Calculated properties

* Hf3Ti2Zn3 (space group Immm): r2SCAN size of the spin moment per titanium atom with spin-orbit interaction included 0.55 Bohr magnetons, net μ_spin (SOC) 1.33 μB per formula unit